First-principles data

When Mg2AgB2 (R-3m) (spin-orbit: if heavy) is calculated with isotropic Eliashberg theory in r²SCAN, the superconducting transition temperature from isotropic Eliashberg theory is 1.9 K.
We ran Eliashberg theory (on r²SCAN's linear response, with PBEsol's spin-orbit correction) on Ta₃Ti (R3m, rhombohedral) (spin-orbit: if heavy) and found that its superconducting transition temperature from isotropic Eliashberg theory is 11.8 K, its r2SCAN superconducting critical temperature from the anisotropic Eliashberg equations with any spin–orbit coupling (SOC) correction applied is 11.9 K, its λe-ph is 1.19, its logarithmic moment ω_log of the Eliashberg spectral function at the r2SCAN level, after any spin-orbit correction is 12.6 meV, its Sommerfeld coefficient γ (r2SCAN, SOC-corrected where applicable) is 28.09 mJ/(mol K²) and its r2SCAN London penetration depth λL in the clean limit, including any SOC correction is 75 nm.
When Pd₃S₂ (R32, rhombohedral) (spin-orbit: if heavy) is calculated with isotropic Eliashberg theory in r²SCAN, the superconducting transition temperature from isotropic Eliashberg theory is 0.0 K.
We ran Eliashberg theory (on r²SCAN's linear response, with PBEsol's spin-orbit correction) on WTa₇ (Im3̄m, cubic) (spin-orbit: if heavy) and found that its superconducting transition temperature from isotropic Eliashberg theory is 6.0 K, its r2SCAN superconducting critical temperature from the anisotropic Eliashberg equations with any spin–orbit coupling (SOC) correction applied is 6.2 K, its λe-ph is 0.83, its logarithmic moment ω_log of the Eliashberg spectral function at the r2SCAN level, after any spin-orbit correction is 13.0 meV, its Sommerfeld coefficient γ (r2SCAN, SOC-corrected where applicable) is 39.17 mJ/(mol K²) and its r2SCAN London penetration depth λL in the clean limit, including any SOC correction is 34 nm.
When PdBi3 (Im-3) (spin-orbit: if heavy) is calculated with Eliashberg theory (on r²SCAN's linear response, with PBEsol's spin-orbit correction), the superconducting transition temperature from isotropic Eliashberg theory is 2.5 K, the r2SCAN superconducting critical temperature from the anisotropic Eliashberg equations with any spin–orbit coupling (SOC) correction applied is 2.7 K, the λe-ph is 0.78, the logarithmic moment ω_log of the Eliashberg spectral function at the r2SCAN level, after any spin-orbit correction is 6.5 meV, the Sommerfeld coefficient γ (r2SCAN, SOC-corrected where applicable) is 12.48 mJ/(mol K²) and the r2SCAN London penetration depth λL in the clean limit, including any SOC correction is 119 nm.
When AgY₂Si₃ (P6̄m2, hexagonal) (spin-orbit: if heavy) is calculated with isotropic Eliashberg theory in r²SCAN, the superconducting transition temperature from isotropic Eliashberg theory is 2.0 K.
When Nb4CN2 (Cmmm) (spin-orbit: if heavy) is calculated with isotropic Eliashberg theory in r²SCAN, the superconducting transition temperature from isotropic Eliashberg theory is 8.8 K.
We ran isotropic Eliashberg theory in r²SCAN on Tc₇MoZr₃Sc (P3m1, trigonal) (spin-orbit: if heavy) and found that its superconducting transition temperature from isotropic Eliashberg theory is 17.4 K.
We ran isotropic Eliashberg theory in r²SCAN on Zr₂YN₃ (P3̄m1, trigonal) (spin-orbit: if heavy) and found that its superconducting transition temperature from isotropic Eliashberg theory is 6.2 K.
We ran isotropic Eliashberg theory in r²SCAN on ScSe (P6₃/mmc, hexagonal) and found that its superconducting transition temperature from isotropic Eliashberg theory is 0.0 K.
When Ti2MoC2 (C2/m) is calculated with isotropic Eliashberg theory in r²SCAN, the superconducting transition temperature from isotropic Eliashberg theory is 2.1 K.
We ran Eliashberg theory (on r²SCAN's linear response, with PBEsol's spin-orbit correction) on Nb₄TaC₅ (I4/m, tetragonal) (spin-orbit: if heavy) and found that its superconducting transition temperature from isotropic Eliashberg theory is 15.5 K, its r2SCAN superconducting critical temperature from the anisotropic Eliashberg equations with any spin–orbit coupling (SOC) correction applied is 15.8 K, its λe-ph is 1.00, its logarithmic moment ω_log of the Eliashberg spectral function at the r2SCAN level, after any spin-orbit correction is 23.8 meV, its Sommerfeld coefficient γ (r2SCAN, SOC-corrected where applicable) is 16.14 mJ/(mol K²) and its r2SCAN London penetration depth λL in the clean limit, including any SOC correction is 38 nm.